DFT results

Task: estimate the GGA-PBEsol result for cristobalite-type boron orthophosphate (I-4, No. 82) (P = 4 GPa).
Answer: Hill shear modulus 62.09 GPa, E_VRH 143.8 GPa, C11 155.5 GPa, C12 -26.87 GPa and C13 61.72 GPa

Task: estimate the MACE-MPA-0 (machine-learned potential) result for tetragonal Ba2Mg2P2O (I4/mmm, No. 139).
Answer: Hill shear modulus 32.53 GPa, E_VRH 79.69 GPa, C11 99.95 GPa, C12 46.63 GPa, C13 23.39 GPa and C33 65.80 GPa

Q: What does PET-OMat-S (machine-learned potential) give for triclinic TaNbW2BC (P1, No. 1)?
A: The Hill shear modulus is 106.3 GPa, the E_VRH is 278.7 GPa, the frequency of the highest optical mode at Γ in the computed cell is 723.4 cm^-1, the TaNbW2C2–TaNbW2B2 mixing energy (Pm endmembers as reference) is -10.49 meV per atom, the Poisson's ratio (Hill) is 0.311 and the polycrystalline longitudinal sound velocity is 5.355 km/s.

Task: estimate the SevenNet-0 (machine-learned potential) result for monoclinic yttrium scandium indium selenide YSc2In3Se6 (C2/m, No. 12).
Answer: Hill shear modulus 19.32 GPa, E_VRH 49.94 GPa, Poisson's ratio (Hill) 0.292, polycrystalline longitudinal sound velocity 3.596 km/s, transverse elastic wave velocity in the polycrystal 1.948 km/s and Debye temperature from elastic wave velocities 215.5 K